First-principles data

With PET-MAD, anharmonic (SCPH), on a structure that the potential relaxed and DFT didn't, we obtain for trigonal RbCd2SbTe (P3m1) (temperature: 600) a static frequency of the softest supercell mode at 600 K from SCPH with an MLIP of 12 cm-1, a lowest cell-doubling ω_static (SCPH, 600 K, MLIP) of 22 cm-1, a static SCPH frequency of the lowest zone-center optical mode at 600 K using an MLIP of 34 cm-1, a static SCPH frequency of the lowest zone-center optical mode (when polar) at 600 K using an MLIP of 34 cm-1, a degree of anharmonicity σ at 600 K from SCPH with a machine-learning potential of 0.42 and a MLIP-based SCPH volume V at T = 600 K of 36.44 Å³/atom.
Calculations on Rb2BiInBr6 (P-1) with r2SCAN+rVV10 yield a ρ_calc of 4.25 g cm⁻³ and an energy of cohesion of 2.86 eV/atom.